Within HSE06 hybrid DFT, the (0 1 0) surface of Ag2HgGeS3Te (Cm) (12.0 Å thick film) is found to have a calculated smallest direct gap of 1.816 eV.

As measured, Al2O3 (rhombohedral, R-3c) has a formation enthalpy of -1675.7 kJ/mol (298 K). Within mBEEF, aluminum oxide (Al2O3) (P21/c) (remark: doubtful: it includes the strain energy of another functional's geometry) is found to have an energy of formation of -3.26 eV per atom.

Pb substituting for Pt in Pt2Al3 (P-3m1) (1 in 18) was studied in r2SCAN+SOC, where its density of states within about 0.4 eV of the Fermi level equals 0.161 states/eV per atom.

The (0001) surface of TaNi3 (R-3m) (6.4 Å thick film) was studied in HISS, where its density of states within about 0.2 eV of the Fermi level equals 0.510 states/eV per atom.

The Fe_{Ag} defect in wurtz-stannite Ag2CdGeS4 (1 out of 8) was studied in r2SCAN meta-GGA, where its net spin moment of the cell equals 3.074 μB and its largest spin moment on one atom equals 2.912 μB.

The (1 0 0) surface of HfRhPtIn (I-4m2) (4.2 Å thick film) was studied in HSE06 hybrid DFT, where its density of states within about 0.2 eV of the Fermi level equals 0.308 states/eV per atom.

Within rSCAN, BeZnTe2 (Pna21) is found to have a hole mass (harmonic mean over directions) of 0.340 m_e.

Within DFT (PBEsol), the (11-20) surface of RuTlTeO6 (P312) (10.5 Å thick film) is found to have a surface energy of 0.48 J/m².

Within HSE06 hybrid DFT, the (11-20) surface of CuInO3 (R3m) (5.1 Å thick film) is found to have a calculated smallest direct gap of 1.436 eV.

Within rev-vdW-DF2, TaW3Se8 (P-6m2) is found to have a density of states within about 0.4 eV of the Fermi level of 0.233 states/eV per atom.

The v_{Hf}^{×} defect (site 1 of 4) in a sheet of Hf4TiSSe9 (30-atom simulation cell) was studied in DFT (PBEsol) (remark: doubtful), where its work function equals 5.66 eV.

Within r2SCAN meta-GGA, the Cd_{Al} defect (next to 6 Al and 6 W) in Ti2W2AlC3 (P-6m2) (with 12.5% cadmium) is found to have a lattice constant a of 3.056 Å, a lattice constant c of 23.72 Å, a mean distance from the doped site to its 12 nearest neighbours of 2.995 Å and a change in volume per atom of 0.600 %.